Calculated properties

We ran DFT-PBEsol on PSc5Se4 [I4/m, tetragonal] (external pressure of 4 GPa) and found that its electronic density of states near the Fermi level (within about 0.2 eV) is 0.485 states/eV per atom.